When Zn₇Mg₃Li₁₀N₁₀ in Pmn2₁ is calculated with HSE06, the calculated bandgap is 2.02 eV.
When the (100) surface of CdSiN2 in Pna21 is calculated with the study of adsorption in HSE06 (starting from r2SCAN's structures) (remark: at this coverage), the DFT-HSE06 adsorption energy of atomic hydrogen is -0.92 eV.
When TaN in Amm2 is calculated with r2SCAN, the modulus of rigidity (G) is 230 GPa and the Young's modulus is 565 GPa. Experimentally, TaN (hcp) has a Young's modulus of 575.6 GPa.
When Cu2VBr5 in Cm is calculated with r2SCAN, the ΔHf is -0.76 eV/atom.
When Pt₂Ni₄Ta₃ in Immm is calculated with r2SCAN, the ΔHf is -0.49 eV/atom.
When GaPdF₇ in P1̄ is calculated with rev-vdW-DF2, the average volume per atom is 12.4 A^3/atom.
We ran HSE06 on TiGeO₄ in Cmcm and found that its average volume per atom is 11.6 A^3/atom.
When NbLi₃S₄ in I4̄2m is calculated with HSE06, the calculated bandgap is 3.39 eV.
We ran HSE06 on In₂CuPS₂ in I4̄m2 and found that its average volume per atom is 22.9 A^3/atom.
We ran r2SCAN+rVV10 on Ca₂Cs₇H₁₁ in I4/mmm and found that its mass density is 3.34 g/cm3, its formation energy with respect to competing phases is 3 meV per atom and its cohesive energy of the solid is 2.20 eV/atom.
When B₂TeO₆ in P2₁/c is calculated with r2SCAN+D4, the mass density is 4.25 g/cm3 and the formation energy with respect to competing phases is 24 meV per atom.
We ran r2SCAN on a WTaC₂(101̄0) slab in P6₃/mmc and found that its E_surf is 2.22 J/m².